Calculated properties

Q: What does rev-vdW-DF2 give for the band of the antisymmetric Ge-O stretch of OH bonded to Ge (one mode per cell) at the reacting site after the step Ge-O-H* + HfCl4 → Ge-O-HfCl3* + HCl (earlier: GeCl4 binds at O-H and loses Cl as HCl, then H2O replaces the grafted group's Cl with OH, releasing HCl (three times)) on SiO<sub>2</sub>(101) (α-cristobalite, 4.9 single silanols/nm²) (supercell cross-section 1.6 nm²) (remark: such values missed their lab check in r2SCAN+rVV10; the product may have lower forms)?
A: The harmonic wavenumber is 777 cm-1.